Computed values

[RPBE at r2SCAN's lattice] zinc-blende SiGe [F-43m, No. 216], Si monovacancy paired with interstitial H (V_Si–H_i), an ordered alloy, charge -1, C3v symmetry, local vibrational mode: the highest of 2, mainly a stretch of Ge-H (remark: the ground state's spin is unsure; another spin is lower in r2SCAN): harmonic vibrational frequency (64-site supercell, single k-point) = 1911 cm⁻¹
[PBE0-D3(BJ)] gas-phase reaction Sn(tBu)(NMe2)3 + HF → Sn(tBu)F(NMe2)2 + HNMe2: magnitude of the imaginary vibrational frequency at the first-order saddle point = 178 cm⁻¹, breaking F-H bond length in the transition state = 1.208 Å, breaking Sn-N bond length in the transition state = 2.155 Å, interatomic distance between nitrogen and hydrogen in the transition state, for the bond that forms = 1.195 Å, interatomic distance between tin and fluorine in the transition state, for the bond that forms = 2.835 Å
[HSE06 on r2SCAN geometries] amorphous InGaZnO4 of low density (4.75 g/cm³), O atom (bonded to 2 Ga and 1 Zn; 2.82 Å from the defect) at interstitial H (charge +1; as a hydroxyl; nearest metals Ga at 2.4 Å, Zn at 2.5 Å, Zn at 2.7 Å, Zn at 2.7 Å and Zn at 3.2 Å) (remark: such values missed their lab check; a learned potential made the glass): C_Q (e²qQ/h) of ¹⁷O = 5.16 MHz
[DFT (PBEsol)] cubic Laves phase Pt2Sr, structure optimized with r2SCAN: ρ₀λ figure of merit in the constant-mean-free-path approximation = 12.1 ×10⁻¹⁶ Ω m²
[DFT-LDA] HfO2 (polar orthorhombic, No. 29) doped with Ca and Nb on 3.12% and 6.25% of the cation sites respectively, fully relaxed, single Hf29Nb2CaO64 SQS (remark: not checked against measurements): a lattice parameter = 5.184 Å, cell parameter b = 4.976 Å, c lattice parameter = 4.999 Å
[r2SCAN+rVV10] cluster of 3 Ru atoms on the bare TiC(100) surface, lowest-energy flat-lying configuration: minimum Ru-Ru interatomic distance in the cluster = 2.37 Å, closest contact with a surface C atom = 1.89 Å, cluster charge by Bader (QTAIM) partitioning = -0.09 e, cluster-projected net spin moment, Hirshfeld scheme = 3.3 μB, cluster–support adhesion energy, E_adh (gas-phase cluster fixed in the adsorbed geometry as reference, positive for binding) = 8.54 eV
[PBE0-D3(BJ)] gas-phase reaction ZrF(NMe2)3 → ZrF(NMe2)2 + NMe2: d_reactant(Zr-N), leaving ligand = 2.033 Å, total Wiberg-Mayer bond order to the leaving ligand = 0.99, k_rel (relaxed force constant) of the bond undergoing dissociation = 292 N/m, atoms-in-molecules (AIM) charge on the leaving ligand in the reactant = -0.57 e, electronic dissociation energy to unrelaxed fragments = 394 kJ/mol
[RPBE on r2SCAN+rVV10 geometries] one Cs atom on free-standing graphene with a divacancy whose 4 rim atoms each carry one H (remark: not checked against measurements): out-of-plane migration barrier through the layer from the landing site = 7.53 eV
[PBE0-D3(BJ)//ωB97X-D3(BJ)] dissociation of gaseous SnCl(NH2)3 into SnCl(NH2)2 and NH2 (remark: not checked against measurements): energy required to break the bond at T = 0 K = 2.94 eV
[transition-state theory on r2SCAN+rVV10] Ru(0001) (clean surface), reaction Hf(NMe2)4 → Hf(NMe2)3* + NMe2* (Hf(NMe2)4 = tetrakis(dimethylamido)hafnium) at a full inhibitor layer of butanal (bound by butanal → C4H7O* + ½ H2; 3.8 per nm²), less one molecule per cell,, at a gas pressure of 10 Pa, in a 1.57 nm² simulation cell (remark: not checked against measurements; a higher saddle may lie on the way; the inhibitors move aside, over an unknown barrier; with estimated vibrations): log10(A / s⁻¹) for the reaction from the adsorbed state at 250 °C = 13.1, log10 of the rate constant from the adsorbed state in s⁻¹ at 250 °C = 9.8
[B2GP-PLYP-D3(BJ)//ωB97X-D3(BJ)] gaseous Hf(MeCp)Me(OMe), name: methoxo(methyl)(methylcyclopentadienyl)hafnium (remark: not checked against measurements): vertical ionization energy = 5.82 eV, IP_ad = 5.68 eV, vertical EA = 0.18 eV
[r2SCAN+rVV10] fluorinated α-Al2O3(0001), with 15.3 F per nm², ligand transfer F* + SiCl2(CH3)2 → Cl* + SiFCl(CH3)2, which hands Cl to a top Al atom (originally bonded to 3 O and 3 F), 1.37 nm² cell (remark: not checked against measurements; a surface atom is also pulled from its site; the product has a lower form): E_rxn, isolated reactants to isolated products = 2.82 eV, E_des(product) = 1.34 eV